TPSS gives RhPt3Cu12 (P4/mmm) (remark: doubtful: it includes the strain energy of another functional's geometry) a formation energy of -0.09 eV per atom.